Computed values

compound; space group; case; functional; remark; result; experiment
zinc-blende SiGe; -; (110) slab, 7.9-Å-thick slab passivated with hydrogen; WC; -; calculated VBM–CBM gap 1.17 eV; Si0.5Ge0.5 (alloy, amorphous): optical gap = 1.43 eV (film, hydrogenated a-Si,Ge:H, about 50 at.% Ge, magnetron sputtered, Tauc plot)
3C-gallium phosphide; -; neutral missing gallium atom (V_Ga), 32-atom host supercell; DFT (PBEsol); doubtful: the moment doesn't fit the electron count, so bands are partly filled on this k-mesh; "total spin magnetic moment of the cell 1.889 Bohr magnetons; largest on-site spin moment 0.163 Bohr magnetons"; -
Ti2CN; P4/mmm; (110) surface, 8.6 Å film; PW91; doubtful: it includes the strain energy of another functional's geometry; surface formation energy 1.46 J/m^2; -
Au; Im-3m; (110) surface, 9.2 Å film; PW91; -; D(E) averaged from about 0.2 eV below to about 0.2 eV above EF 0.305 states/eV per atom; -
SnGe7Si2; Cm; -; DFT (PBE); -; D(E) averaged from about 0.4 eV below to about 0.4 eV above EF 0.061 states/eV per atom; -
2H-WTe2; P63/mmc; -; LDA (VWN); -; calculated direct gap Eg,dir 0.998 eV; -
BiSb3Se6; -; neutral Se vacancy (site 4 of 6) in a sheet, 20-atom cell; DFT-LDA; -; WF 4.81 eV; -
Sc3CuAu2Si3; Amm2; -; DFT (r2SCAN); -; calculated VBM–CBM gap 0.00 eV; -
fluorite-type nickel disilicide; -; (111) slab, film 9.4 angstroms in thickness; DFT (PBE); -; "average nearest-neighbor distance 2.328 Å; film thickness (nucleus to nucleus) 7.595 Å; closest atom–atom distance 2.317 Å"; -
SnMoS4; P-6m2; -; PBE+D3(BJ); -; "unit-cell parameter a 3.367 Å; c 11.88 Å"; -
TaTi3Zn2Si2; Fmm2; -; MACE-MPA-0 (machine-learned potential); -; "shear modulus (VRH average) 60.70 GPa; Young's modulus E in the Hill approximation 161.0 GPa; maximum phonon frequency at Γ (simulation cell) 331.1 cm⁻¹; excess enthalpy over a mechanical mixture of Pmmm Ti2ZnSi and Pmmm Ta2ZnSi -13.17 meV/atom"; -
ω-tungsten diboride; -; phosphorus substituting for boron (P_B) (site 2 of 3), sublattice concentration 1/32; DFT (PBE); -; D(E) averaged from about 0.4 eV below to about 0.4 eV above EF 0.300 states/eV per atom; -
NaCuCl2; P3m1; (11-20) slab, film 8.1 angstroms in thickness; hybrid DFT (HSE06); -; VBM depth below vacuum 5.89 eV; -
InAlO3; Cm; -; DFT (PBEsol); -; mean In–neighbor distance (4 nearest neighbors) 2.114 Å; -
CuInPI; I2_12_12_1; neutral missing phosphorus atom (V_P), 32-atom host supercell; DFT (PBEsol); -; "mean outward NN displacement Δr around the defect -0.089 Å; maximum displacement of a host atom from its unrelaxed position 1.089 Å"; -
Pb2SSe; P4/nmm; (100) slab, film 8.5 angstroms in thickness; HSE06@PBE; -; VBM depth below vacuum 4.93 eV; -